First-principles data

formula & symmetry & case & theory & remark & result & expt. \\
\hline
trigonal Hg₂Zn₄S₅Se & P3m1 & neutral S_Hg (site 1 of 2), 36-atom cell, from the pure elements & DFT (r2SCAN) & - & energy of formation 1.9 eV & - \\
Sc4InAl & - & (11-20) film, about 7 Å thick, with Cd for the outermost Al & DFT (r2SCAN) & - & density of states within about 0.2 eV of the Fermi energy 1.367 states/eV per atom & - \\
monoclinic Cd₄SSe₃ & Pm & neutral Se_Cd (site 5 of 8), 32-atom cell, from the pure elements & DFT (r2SCAN) & - & energy of formation 3.4 eV & - \\
monoclinic gallium(III) telluride & Cm & - & DFT (PBEsol) & - & cell length a 7.247 Å; b-axis lattice constant 12.44 Å; cell length c 4.145 Å & - \\
tetragonal BaSn₂Ge₂(100) & I4/mmm & 9.8 Å film & PET-OMat-S (machine-learned potential) & - & surface energy σ 0.3 J/m² & - \\
rhombohedral In₃Te & R3̄m & neutral Cᵢ, 28-atom cell, from the pure elements & BEEF-vdW & doubtful: it includes the strain energy of another functional's geometry & energy of formation 3.0 eV & - \\
L12 TaIr₃ & - & In_Ir, 1 in 24 & DFT (r2SCAN) & - & density of states within about 0.4 eV of the Fermi energy 0.350 states/eV per atom & - \\
monoclinic Zr₂Ti₂C₃(010) & C2/m & 8.1 Å film & DFT (r2SCAN) & - & nearest-neighbor distance averaged over all atoms 2.112 Å; film thickness measured between the outermost atomic centers 6.349 Å; minimum atomic pair distance r_min 1.994 Å & - \\
tetragonal K₂TlVSe₄ & I4̄2m & - & revTPSS & - & theoretical E_gap 1.4 eV & - \\
tetragonal dichromium boride & - & Fe_Cr, 1 in 16 & DFT (LDA) & - & density of states within about 0.4 eV of the Fermi energy 0.833 states/eV per atom & - \\
trigonal Pb₇GaSn & P312 & - & PET-MAD-S 1.6 (machine-learned potential) & - & atomic volume 30 Å^3/atom & - \\
triclinic Ga₆AlAs₄Sb₃ & P1 & neutral As_Sb (site 3 of 3), 28-atom cell & DFT (r2SCAN) & - & mean radial shift ⟨Δr⟩ of the defect's first neighbours (negative if inward) -0.132 Å; displacement d_max of the most displaced host atom 0.151 Å & - \\
monoclinic Hf₂NbWC₄ & C2/m & - & DFT (r2SCAN) & - & ΔHf -0.7 eV/atom & - \\
CdGeN2 & Pna21 & (010) surface, 3.4 Å film & PET-OMat-S (machine-learned potential) & - & surface energy σ 1.2 J/m² & - \\
rhombohedral InAlO₃(112̄0) & R3c & 7.7 Å film & DFT (r2SCAN) & - & conduction band minimum below the vacuum level 4.4 eV & - \\
hexagonal Ta₂WMoS₈ & P6̄m2 & Nb_W, 1 in 4 & PET-OMAD-S (machine-learned potential) & doubtful: it includes the strain energy of another functional's geometry & substitution energy -1.0 eV & - \\
orthorhombic V₆Mo₅Ir & Immm & neutral v_V (8-fold site), 24-atom cell, from the pure elements & hybrid DFT (HSE06) & doubtful: it includes the strain energy of another functional's geometry & energy of formation 4.3 eV & - \\
Hg5S2Se3 & Cm & - & DFT (PBEsol) & - & atomic volume 28 Å^3/atom & - \\
tetragonal MgSnP & P4/nmm & - & DFT (PBEsol) & - & B0 40 GPa & - \\
orthorhombic Ti₂NbRuAl₄ & Pmmm & - & hybrid DFT (HSE06) & - & density of states within about 0.4 eV of the Fermi energy 0.490 states/eV per atom & - \\
trigonal RhCu₂Al₃(112̄0) & P3̄m1 & 8.4 Å film & SOGGA & doubtful: it includes the strain energy of another functional's geometry & surface energy σ 1.6 J/m² & - \\
tetragonal Ni₃Ge & I4/mmm & - & DFT (PBEsol) & - & ΔHf -0.3 eV/atom & Ni3Ge (Pm-3m): formation enthalpy = -117 kJ/mol \\
monoclinic Pd₂Au₈Ag & C2/m & - & HISS & - & density of states within about 0.4 eV of the Fermi energy 0.227 states/eV per atom & - \\
cubic YScIrZn(110) & F4̄3m & 9.5 Å film & optB86b-vdW & doubtful: it includes the strain energy of another functional's geometry & surface energy σ 1.4 J/m² & - \\
rhombohedral NiMoF₆ & R3̄ & neutral Mo_Ni, 32-atom cell, from the pure elements & DFT (r2SCAN) & - & energy of formation -0.2 eV & - \\
monoclinic YAgSnTe₃ & P2₁/m & - & DFT (PBEsol) & - & lowest ω_opt(Γ) (< 0 if imaginary) 16.60 cm^-1 & - \\
tetragonal BaZn₂Sb₂(100) & P4/nmm & 10.1 Å film & hybrid DFT (HSE06) & - & work function Φ 3.5 eV & - \\
tetragonal Sr₂Sb₂Te(100) & I4/mmm & 6.4 Å film & r2SCAN+SOC & doubtful: it includes the strain energy of another functional's geometry & surface energy σ 0.8 J/m² & - \\
tetragonal RbK₂Mn₂F₇ & I4/mmm & Al_Mn, 1 in 4 & DFT (PBEsol) & not the ground state; doubtful: the moment doesn't fit the electron count, so bands are partly filled on this k-mesh & total magnetization of the cell 14.44 μ_B; largest local magnetic moment (spin contribution) 4.209 μ_B & - \\
trigonal AuAg₃In₂ & P3m1 & Hg_Ag (site 4 of 6), 1 in 24 & HISS & - & density of states within about 0.4 eV of the Fermi energy 0.275 states/eV per atom & - \\
2H-molybdenum diselenide & - & Sn_Mo, 1 in 8 & PBEsol+SOC & doubtful: the moment doesn't fit the electron count, so bands are partly filled on this k-mesh & total magnetization of the cell 1.234 μ_B; largest local magnetic moment (spin contribution) 0.257 μ_B; max. abs. orbital moment on a single atom 0.022 μ_B & - \\
monoclinic Mo₂SSe₂Te & C2/m & isolated sheet, 2 layers & HSE06+D3 & - & nearest-neighbor distance averaged over all atoms 2.479 Å; geometric thickness (center to center of the outermost atoms) 10.45 Å; mean interlayer d-spacing 6.979 Å & - \\